Within rev-vdW-DF2, the Mn-Re-Ir compound MnReIr10 [C2/m] (remark: doubtful: it includes the strain energy of another functional's geometry) is found to have a mixing energy relative to MnIr5 and ReIr5 in the Cmmm structure of -4.663 meV atom⁻¹.